Calculated properties

With r²SCAN on HSE06 geometries, we obtain for O on As's site next to Si on As's site in zinc-blende GaAs (F-43m) (charge -1, spin 1/2, about C1 symmetry, nucleus: As with 4 Ga at 2.44 to 2.47 Å, 2.47 Å from the atom with the most spin) (remark: this charge is never the stable one; the sign means little, as η is near 1) a quadrupole coupling constant e²qQ/h of ⁷⁵As of -16.6 MHz.